Simulation summary

According to GGA-PBE, Cd3ZnTeSSe2 (Pm) (2 + 2 superlattice) (remark: doubtful: it includes the strain energy of another functional's geometry) has an enthalpy of formation of -0.56 eV atom⁻¹.

At the PBE+D3(BJ) level, a sheet of InS (two layers, turned 180°, S over In) shows an interlayer binding energy Eb of the two sheets of 0.285 J/m^2.